DFT results

## RuSi in Pm-3m, interstitial I, I takes a site of Si and pushes that atom out, under 1 bar each of HI and H2, if no compound forms
PBEsol on rescaled r2SCAN geometries results
remark: not checked against measurements; the small cell strains the interstitial, raising its energy
log₁₀ solubility of I (I/host atomic ratio) at 100 °C: -161.7
log₁₀ solubility of I (I/host atomic ratio) at 400 °C: -91.6
log₁₀ solubility of I (I/host atomic ratio) at 800 °C: -59.0

## Mo in Im-3m, I trapped at a vacancy, vacancies in equilibrium, under 1 bar of I2, if no compound forms
RPBE on rescaled r2SCAN geometries results
remark: not checked against measurements
log₁₀ solubility of I (I/host atomic ratio) at 100 °C: -54.8
log₁₀ solubility of I (I/host atomic ratio) at 400 °C: -32.6
log₁₀ solubility of I (I/host atomic ratio) at 800 °C: -22.2